DFT results

Ga4TeSeS2 in P3m1, Sn substituting for Ga (site 4 of 4), 1 in 16 by vdW-DF-cx (remark: doubtful: it includes the strain energy of another functional's geometry) → substitution energy 1.29 eV
WTaGe2Si2 in #38, point defect Al(Ge) (next to 5 Si, 2 Ta and 3 W), substitution level 1/12 by GGA-PBE (remark: doubtful: it includes the strain energy of another functional's geometry) → substitution energy -0.37 eV